Calculated properties

We ran TM on Ba₂SnTe₅ (space group Cm, No. 8) and found that its density of states within about 0.2 eV of the Fermi level is 0.079 states/eV per atom.
We ran DFT (r2SCAN) on Ta2IrGe2 (space group P4/mbm) and found that its density of states within about 0.2 eV of the Fermi level is 0.737 states/eV per atom.
When Nb₂MoIr (space group P4/mmm, No. 123) is calculated with DFT (r2SCAN), the density of states within about 0.2 eV of the Fermi level is 0.709 states/eV per atom and the mean Fermi velocity is 4.270 10⁵ m/s.
When Co₄Pt₅Cu (space group P4/mmm, No. 123) (+3% equibiaxial strain in (001)) is calculated with GAM, the density of states within about 0.2 eV of the Fermi level is 1.117 states/eV per atom, the spin polarisation near the Fermi level is -76.56 % and the largest spin moment on one atom is 2.117 μB.
We ran DFT (PBEsol) on ordered ScTe₀.₅S₀.₅ (space group R3m, No. 160) (+2% biaxial strain parallel to (10-10), zero out-of-plane strain) (remark: doubtful: the k-mesh, or the interpolation on it, may be too coarse) and found that its density of states within about 0.2 eV of the Fermi level is 0.234 states/eV per atom and its mean Fermi velocity is 2.829 10⁵ m/s.
When Ti₂FeIr₂PdAl₂ (space group P-4m2, No. 115) is calculated with DFT (PBEsol), the density of states within about 0.2 eV of the Fermi level is 0.469 states/eV per atom, the spin polarisation near the Fermi level is 30.77 % and the largest spin moment on one atom is 0.715 μB.
When rock-salt HgTe (space group Fm-3m) (at 1 GPa) is calculated with SCAN, the density of states within about 0.2 eV of the Fermi level is 0.564 states/eV per atom and the mean Fermi velocity is 8.677 10⁵ m/s.
When In₄GaN₄Sb (space group R3m, No. 160) (lattice parameters set to In₄AlN₄Sb values) is calculated with r²SCAN+rVV10, the density of states within about 0.2 eV of the Fermi level is 0.124 states/eV per atom.
We ran DFT (LDA) on AuInSe₂ (space group R-3m, No. 166) and found that its density of states within about 0.2 eV of the Fermi level is 0.496 states/eV per atom and its mean Fermi velocity is 6.177 10⁵ m/s.
We ran LDA+U on T′-La2CuO4 (space group I4/mmm) (remark: doubtful: the average over energy may be far from the value at the Fermi level itself, and can even change the other way) and found that its density of states within about 0.2 eV of the Fermi level is 0.316 states/eV per atom.
When LaAgIn₄Ga₂ (space group P4/mmm, No. 123) is calculated with SCAN+rVV10, the density of states within about 0.2 eV of the Fermi level is 0.269 states/eV per atom.
We ran OFR2 on Y₃Pd₃Zn₂Cd (space group Amm2, No. 38) and found that its density of states within about 0.2 eV of the Fermi level is 0.708 states/eV per atom.
We ran rMS-RPBEl on NiSbSn (space group R-3m, No. 166) (-1.5% equibiaxial strain in (0001)) and found that its density of states within about 0.2 eV of the Fermi level is 0.533 states/eV per atom.
When cobalt digermanide (space group P4₂/mnm, No. 136) (+1% equibiaxial strain in (001)) is calculated with DFT (PBEsol), the density of states within about 0.2 eV of the Fermi level is 0.531 states/eV per atom, the energy relative to the unstrained cell is 2.055 meV/atom and the mean in-plane stress, positive in tension is 2.007 GPa.
When Ir₃Si (space group I4/mcm, No. 140) (-1% equibiaxial strain in (110)) is calculated with DFT (PBEsol) (remark: doubtful: the average over energy may be far from the value at the Fermi level itself, and can even change the other way), the density of states within about 0.2 eV of the Fermi level is 0.558 states/eV per atom.
When Ti₇Mn₂ (space group C2/m, No. 12) (-0.8% equibiaxial strain in (001)) is calculated with OFR2, the density of states within about 0.2 eV of the Fermi level is 0.973 states/eV per atom, the energy relative to the unstrained cell is 1.422 meV/atom and the mean in-plane stress, positive in tension is -2.123 GPa.
We ran DFT (r2SCAN) on Fr₂PdF₅ (space group P4/mmm, No. 123) and found that its density of states within about 0.2 eV of the Fermi level is 0.073 states/eV per atom.
We ran MS-B86bl on Zr3NO (space group R-3) (+2.25% shear strain between [1-100] and [0001]) and found that its density of states within about 0.2 eV of the Fermi level is 0.471 states/eV per atom.
We ran HISS on In₄AlN₃As₂ (space group Cm, No. 8) and found that its density of states within about 0.2 eV of the Fermi level is 0.037 states/eV per atom.
When α-TiPt (+2% biaxial strain parallel to (100), zero out-of-plane strain) is calculated with DFT (r2SCAN), the density of states within about 0.2 eV of the Fermi level is 0.928 states/eV per atom, the mean Fermi velocity is 3.240 10⁵ m/s, the energy relative to the unstrained cell is 16.39 meV/atom and the mean in-plane stress, positive in tension is 8.305 GPa.
When β-molybdenum monoboride is calculated with DFT (LDA) (remark: doubtful: the k-mesh, or the interpolation on it, may be too coarse), the density of states within about 0.2 eV of the Fermi level is 0.454 states/eV per atom and the mean Fermi velocity is 5.713 10⁵ m/s.
When Ta₂MoOs (space group Fm-3m, No. 225) (+3% equibiaxial strain in (111)) is calculated with DFT (r2SCAN), the density of states within about 0.2 eV of the Fermi level is 0.222 states/eV per atom, the mean Fermi velocity is 4.851 10⁵ m/s, the energy relative to the unstrained cell is 39.89 meV/atom and the mean in-plane stress, positive in tension is 12.80 GPa.
We ran BLYP on VCrB₂ (space group Amm2, No. 38) (+0.75% equibiaxial strain in (001)) and found that its density of states within about 0.2 eV of the Fermi level is 0.573 states/eV per atom and its mean Fermi velocity is 3.414 10⁵ m/s.
We ran OFR2 on Ag₂Au₆BiSb (space group C2, No. 5) and found that its density of states within about 0.2 eV of the Fermi level is 0.367 states/eV per atom.